DFT results

Formula & Symmetry & Case & Theory & Remark & Result \\
\hline
C1 N4 Nb1 Ta4 & P3m1 & neutral Va_Ta (site 2 of 4), 40-atom host supercell & OFR2 & - & density of states within about 0.4 eV of the Fermi energy 0.348 states/eV per atom \\
Ga1 Nb4 Ni1 & P4/mcc & - & LDA & - & density of states within about 0.4 eV of the Fermi energy 0.876 states/eV per atom \\
Al2 Fe1 Mn1 & P4/mmm & neutral Fe_Mn, 32-atom host supercell & SCAN+rVV10 & doubtful & density of states within about 0.4 eV of the Fermi energy 0.464 states/eV per atom; spin polarization around the Fermi energy -17.78 %; total spin magnetic moment of the cell 30.95 Bohr magnetons; maximum spin magnetic moment on a single atom 3.403 Bohr magnetons \\
La1 N1 Ru2 Si2 & I4/mmm & Ge_Si, Ge doping level: 25% & optB86b-vdW & - & density of states within about 0.4 eV of the Fermi energy 0.405 states/eV per atom \\
Ag1 Al2 Te4 & P-42m & neutral N_i, 28-atom host supercell & PBEsol & - & density of states within about 0.4 eV of the Fermi energy 0.374 states/eV per atom \\
Au1 Cu4 Sn3 & Pmm2 & - & r2SCAN & - & density of states within about 0.4 eV of the Fermi energy 0.386 states/eV per atom \\
Mo1 Ta1 W4 & P2_1/m & Sc_Ta, on 1 of 4 sublattice sites & HSE06 & - & density of states within about 0.4 eV of the Fermi energy 0.362 states/eV per atom \\
Pd1 Sn1 Zr1 & P6_3/mmc & - & vdW-DF-cx & - & density of states within about 0.4 eV of the Fermi energy 0.653 states/eV per atom \\
phi-AgIn2 & I4/mcm & Al_In, on 1 of 16 sublattice sites & LDA & doubtful & density of states within about 0.4 eV of the Fermi energy 0.362 states/eV per atom \\
Ti3Al7 & P-1 & - & LDA & - & density of states within about 0.4 eV of the Fermi energy 0.471 states/eV per atom \\
In1 Ir2 Zr1 & I4/mmm & Sn_In, on 1 of 8 sublattice sites & HSE06 & - & density of states within about 0.4 eV of the Fermi energy 0.199 states/eV per atom \\
Ag3 La4 Pd1 & P4/mmm & - & r2SCAN & - & density of states within about 0.4 eV of the Fermi energy 0.918 states/eV per atom \\
Cu8 Ti1 & I4/mmm & Ag_Cu (next to 10 Cu and 2 Ti), on 1 of 24 sublattice sites & PBEsol & - & density of states within about 0.4 eV of the Fermi energy 0.649 states/eV per atom \\
SrPt5Sb & P-1 & neutral Sr vacancy (18-fold site), 42-atom cell & HSE06 & - & density of states within about 0.4 eV of the Fermi energy 0.460 states/eV per atom \\
Ca3 Cu4 & R-3 & neutral Ca_i, 28-atom host supercell & r2SCAN & doubtful: the cell, or its vacuum, may be too small for this result & density of states within about 0.4 eV of the Fermi energy 0.493 states/eV per atom \\
B2 W1 & R-3m & neutral Va_B, 36-atom host supercell & r2SCAN & - & density of states within about 0.4 eV of the Fermi energy 0.214 states/eV per atom \\
NiAu2Zn & P4/mmm & - & optB86b-vdW & doubtful & density of states within about 0.4 eV of the Fermi energy 0.457 states/eV per atom \\
CaRh2GeP & I4mm & - & BEEF-vdW & - & density of states within about 0.4 eV of the Fermi energy 0.534 states/eV per atom \\
Hg3 Pb1 Te4 & Pm-3m & - & r2SCAN & - & density of states within about 0.4 eV of the Fermi energy 0.475 states/eV per atom; G_H 16.36 GPa; E_Hill 44.03 GPa; Poisson's ratio (Hill) 0.346; v_L (polycrystal) 2.759 km/s; transverse sound velocity v_t of the polycrystalline aggregate 1.339 km/s \\
C7 Nb3 Ta2 V2 & R3m & Ge_C (site 6 of 7), Ge doping level: 14.3% & r2SCAN+SOC & - & density of states within about 0.4 eV of the Fermi energy 0.448 states/eV per atom \\
As1 Ge2 Ni9 & P4/mmm & - & HSEsol & doubtful: the average over energy may be far from the value at the Fermi level itself, and can even change the other way & density of states within about 0.4 eV of the Fermi energy 0.302 states/eV per atom \\
Ag3 Cu7 & R-3m & Mg_Ag (next to 9 Ag and 3 Cu), Mg doping level: 16.7% & r2SCAN+SOC & - & density of states within about 0.4 eV of the Fermi energy 0.282 states/eV per atom \\
Al2 Ru3 Ta1 & P4/mmm & Hf_Ta, on 1 of 4 sublattice sites & r2SCAN+SOC & - & density of states within about 0.4 eV of the Fermi energy 0.426 states/eV per atom \\
Ca1 Sr11 & P4/mmm & - & PBEsol & - & density of states within about 0.4 eV of the Fermi energy 1.354 states/eV per atom \\